At the ωB97M-V/SMD//B3LYP-D4 level, Si–O bond breaking by HF2⁻ in aqueous solution for Si(C6H5)(OH)2–OSiH3, a cluster model of a low-k dielectric film or silane monolayer (3 added explicit waters, c(etchant) = 1 mol/L, along the associative path) (remark: this method missed its lab check) shows a ΔG of the reactant complex vs. separated reactants (25 °C) of 10.2 kJ mol⁻¹, a Gibbs energy of activation Δ‡G for TS1 measured from the isolated reactants (formation of the Si-F bond, 25 °C) of 44.3 kJ mol⁻¹, a free energy of intermediate 1 (adduct) at 25 °C with respect to the separated reactants of 31.2 kJ mol⁻¹, a free energy of intermediate 2 (an adduct) with respect to the isolated reactants at 25 °C of 33.5 kJ mol⁻¹, a relative Gibbs energy of TS3 (Si-O scission, 25 °C, separated reactants = 0) of 38.1 kJ mol⁻¹ and a Gibbs energy ΔG of the post-reactive complex relative to the reactants at infinite separation (25 °C) of 1.7 kJ mol⁻¹.
According to LAK on r2SCAN geometries, InN (space group P6_3mc) doped with 8.9×10²⁰ cm⁻³ of S replacing 2.78% of the N atoms (neutral dopants in a periodic supercell, undoped r2SCAN lattice parameters, without SOC) (remark: the same calculation in HSE06 missed its lab check) has an E_F − E_VBM of 1.883 eV, an increase in the optical absorption threshold energy of 1.692 eV, an electron conductivity effective mass of 0.413 mₑ and an unscreened Drude plasma energy of 1.72 eV.
At the PBEsol on rescaled r2SCAN geometries level, the Si_Al-O_i pair in Al (space group Fm-3m, #225) (separated by 4.41 Å, 1 host atom adjacent to both, 4 Al around O, 108-site supercell) (remark: not checked against measurements) shows a binding energy (positive for attraction) of -0.003 eV.
According to HISS, Ge on In's site near the interface of amorphous HfO2 on amorphous In3GaZn2O8 (0.7 Å into the amorphous In3GaZn2O8 from interface 2, at a site bonded to 6 O) (remark: one site in one model; the same calculation in HSE06 missed its lab check) has a disproportionation energy U_eff for 2 D^q → D^(q+1) + D^(q−1), q = 0 of -1.09 eV.